Simulation summary

When K3O4Br [I4/mmm] is calculated with SevenNet-0 (machine-learned potential), the lowest optical phonon at the zone centre (negative if imaginary) is -95.11 cm⁻¹.

When Na2Ga2S3Se [P3m1] (at 3 GPa) is calculated with rVV10, the lowest optical phonon at the zone centre (negative if imaginary) is -26.92 cm⁻¹.

We ran GGA-PBEsol on BaCaBeSb2 [No. 36] (P = 2 GPa) and found that its lowest optical phonon at the zone centre (negative if imaginary) is 54.45 cm⁻¹.

We ran r2SCAN+D4 on Ba2NF [No. 166] (P = 8 GPa) and found that its lowest optical phonon at the zone centre (negative if imaginary) is 77.05 cm⁻¹.